Within PET-MAD-S 1.6+D3(BJ) (machine-learned potential), monoclinic Cd2Zn2TeS3 in Cm is found to have a volume per atom of 24.1 A^3/atom.

Within r2SCAN, a neutral F vacancy defect (VF) in monoclinic KMnF2Cl2 in C2/m (periodic cell with 24 atoms) (remark: not the ground state) is found to have an avg. 1NN radial relaxation around the defect (+ outward, − inward) of 0.338 Å and a max. displacement of host atoms of 0.475 Å.

A neutral K vacancy (12-fold site) in K2CO3 in P21/c (24-atom cell, from the pure elements) was studied in vdW-DF-cx (remark: doubtful: it includes the strain energy of another functional's geometry), where its formation energy E_f equals 3.84 eV.

A Mn substitutional on Ag (MnAg) (site 1 of 2) in tetragonal BeAg2SiSe4 in I-4 (25% Mn doping) was studied in PBEsol+DMFT, where its highest long-lived on-site d-electron moment in the paramagnetic (PM) phase equals 3.913 μ_B and its largest instantaneous d-electron local moment equals 3.958 μ_B.

Within r2SCAN+SOC, the (100) surface of HfCuGe2 in P4/nmm (5.6 Å film) is found to have a near-Fermi-level density of states (DOS, window half-width ≈ 0.2 eV) of 0.592 states/eV per atom.

monoclinic TiPt3SSe7 in Cm was studied in AK13, where its theoretical largest energy gap near the Fermi level equals 0.341 eV and its theoretical occupied-unoccupied gap equals 0.341 eV.

An Al substitutional on Pt (AlPt) in Cr3Si-type Nb3Pt (1 in every 8 substituted) was studied in r2SCAN, where its near-Fermi-level density of states (DOS, window half-width ≈ 0.4 eV) equals 0.921 states/eV per atom.

tetragonal Li2InAlSe4 in I-42m was studied in M05, where its theoretical largest energy gap near the Fermi level equals 3.676 eV and its theoretical occupied-unoccupied gap equals 3.676 eV.